Task: estimate the r²SCAN ΔSCF on r²SCAN+rVV10 geometries result for a surface In atom (bonded to 3 As, and to F of the adsorbate; 0.4 Å below the adsorbate-free surface's top heavy atom) beside reacted NF3 (split into F2N (on As) and F (on Ga and In)) on pristine In$_{0.5}$Ga$_{0.5}$As(110) (adsorbed at a surface density of 0.69 × 10¹⁴ per cm²) (remark: its lab check passed, but had no case like this; the alloy is an ordered stand-in; its calibration, in a metal, may not carry over; other products may be lower).
Answer: In 3d5/2 core-level binding energy (CLBE, from the surface's pre-adsorption vacuum level, aligned to one measured peak) 449.34 eV

Task: estimate the PBEsol ΔSCF on r²SCAN+rVV10 geometries result for an In atom (in C2H6InO; bonded to O and C, and to 2 O of the surface) of the adsorbed product of the step O-InMe2* + H2O2 → O-InMe(OMe)* + H2O (earlier: InMe3 binds at O-H and loses Me as CH4) on (111) facet of In$_{2}$O$_{3}$ in the bixbyite structure, hydroxylated to 3.4 bridging OH per nm² (adsorbed at a surface density of 0.56 × 10¹⁴ per cm²) (remark: its lab check passed, but had no case like this; its calibration, in a metal, may not carry over; the product may have lower forms).
Answer: In 3d5/2 core-level binding energy (CLBE, from the surface's pre-adsorption vacuum level, aligned to one measured peak) 449.18 eV